{"formula": "CaSc3Se4", "sg": "P4/mmm", "xc": "DFT (r2SCAN)", "450 nm reflectance [%]": 10, "550 nm reflectance [%]": 8, "633 nm reflectance [%]": 44, "650 nm reflectance [%]": 48}
{"formula": "Pt2Cu3Zn", "sg": "Cmmm", "xc": "DFT (r2SCAN)", "theoretical band gap [eV]": 0.00}